Simulation summary

- Al1 Au4 [P213, cubic], (001) surface plane, 10.4 Å thick: r²SCAN work function 4.82 eV
- In1 Sc1 Zn1 [P63mc, hexagonal], (11-20) surface plane, 8.9 Å thick: optB86b-vdW work function 4.46 eV